Crystal & Space group & System & Theory & Remark & Result \\
\hline
In$_{4}$SbTe$_{3}$ & I4/mmm & - & DFT-PBEsol & - & atomic volume 28.6 Å³ per atom \\
LaInAl intermetallic & P$\bar{6}$m2 & point defect Va$_\text{Al}$[0], 36-atom cell, from the pure elements & DFT-PBEsol & doubtful: the cell's symmetry or starting geometry may have kept it from a lower structure & E$_{form}$ 1.23 eV \\
1T-NbSe$_{2}$ & - & point defect Sr$_\text{Nb}$, 1 in 9 & r2SCAN+rVV10 & - & lattice parameter along the a axis 3.611 Å; c lattice constant 6.202 Å; mean dopant-site bond length (CN = 6) 2.875 Å; per-atom volume change ΔV/V$_{0}$ 5.946 % \\
hafnium sulfide HfS$_{2}$ & R$\bar{3}$m & isolated sheet, 2 layers & r2SCAN+D3(BJ) & - & conduction-band effective mass 0.44 m0 \\